{"formula": "CrVO4-type InPO4", "sg": "Cmcm", "xc": "PBEsol", "ΔE_f [eV per atom]": -2.08}
{"formula": "epsilon-Bi2O3", "sg": "Pccn", "xc": "r2SCAN", "ΔE_f [eV per atom]": -1.28, "lab value": "Bi2O3 (P21/c): formation enthalpy = -573.9 kJ/mol"}
{"formula": "As3MoNi2", "sg": "P-6m2", "xc": "r2SCAN", "ΔE_f [eV per atom]": -0.30}
{"formula": "Ba2LaN2", "sg": "R-3m", "xc": "rev-vdW-DF2", "ΔE_f [eV per atom]": -0.92}
{"formula": "TlF", "sg": "P4/nmm", "xc": "r²SCAN+rVV10", "ΔE_f [eV per atom]": -1.89, "lab value": "TlF (Pbcm): formation enthalpy = -324.7 kJ/mol (298 K)"}
{"formula": "GePb2Pd2", "sg": "Cm", "xc": "r2SCAN", "ΔE_f [eV per atom]": -0.29}
{"formula": "ordered ZnPSe0.5S2.5", "sg": "P-1", "xc": "HSE06+D3", "ΔE_f [eV per atom]": -0.51}
{"formula": "As2NiRh3", "sg": "P-4m2", "xc": "r2SCAN", "ΔE_f [eV per atom]": -0.41}
{"formula": "MnO4Sr2", "sg": "I4/mmm", "xc": "r²SCAN+U", "ΔE_f [eV per atom]": -2.74}
{"formula": "AlLa2Rh2", "sg": "C2/c", "xc": "PBEsol", "ΔE_f [eV per atom]": -0.76}
{"formula": "GeRhZn", "sg": "Pnma", "xc": "r2SCAN", "ΔE_f [eV per atom]": -0.39}
{"formula": "Cl2Sr", "sg": "P4/nmm", "xc": "r²SCAN+rVV10", "ΔE_f [eV per atom]": -2.86, "lab value": "Cl2Sr (alpha, Fm-3m): formation enthalpy = -828.85 kJ/mol, or -2.8635 eV/atom (single crystal, 298.15 K, solution calorimetry)"}